Computed values

* Na1 Sc1 Te2 (R-3m, no. 166): a thermal average over PBEsol's bands (fitted to HSE06's, with spin-orbit coupling) hole conductivity effective mass (HSE06 bands) 0.301 m₀
* ZnIn2SnO6 (R3): a thermal average over PBEsol's bands (fitted to HSE06's, with spin-orbit coupling) hole conductivity effective mass (HSE06 bands) 3.585 m₀
* stannite CuZn2GaSe4 (I-42m): a thermal average over PBEsol's bands (fitted to HSE06's, with spin-orbit coupling) hole conductivity effective mass (HSE06 bands) 0.777 m₀
* chalcopyrite ZnSnP2 (I-42d): a thermal average over PBEsol's bands (fitted to HSE06's, with spin-orbit coupling) hole conductivity effective mass (HSE06 bands) 0.506 m₀
* Cs1 Er1 O2 (P6₃/mmc, no. 194): a thermal average over PBEsol's bands (fitted to HSE06's) hole conductivity effective mass (HSE06 bands) 1.523 m₀
* MgIn2SnO6 (R3), carriers: holes: a thermal average over PBEsol's bands (fitted to HSE06's) hole conductivity effective mass (HSE06 bands) 2.738 m₀
* Ag1 Al1 Mg2 Te4 (I-42m, no. 121): a thermal average over PBEsol's bands (fitted to HSE06's, with spin-orbit coupling) hole conductivity effective mass (HSE06 bands) 0.776 m₀
* rock salt magnesium sulphide (Fm-3m, no. 225), carriers: holes: a thermal average over PBEsol's bands (fitted to HSE06's, with spin-orbit coupling) hole conductivity effective mass (HSE06 bands) 1.153 m₀
* Be3 Te4 Zn1 (P-43m, no. 215), carriers: holes: a thermal average over PBEsol's bands (fitted to HSE06's, with spin-orbit coupling) hole conductivity effective mass (HSE06 bands) 0.438 m₀
* suredaite (PbSnS₃): a thermal average over PBEsol's bands (fitted to HSE06's, with spin-orbit coupling) hole conductivity effective mass (HSE06 bands) 0.622 m₀
* Ag1 Al1 Cl6 Cs2 (Fm-3m, no. 225), carriers: both: a thermal average over PBEsol's bands (fitted to HSE06's, with spin-orbit coupling) hole conductivity effective mass (HSE06 bands) 1.729 m₀
* Ca1 O3 Pt1 (Cmcm, no. 63): a thermal average over PBEsol's bands (fitted to HSE06's, with spin-orbit coupling) hole conductivity effective mass (HSE06 bands) 3.034 m₀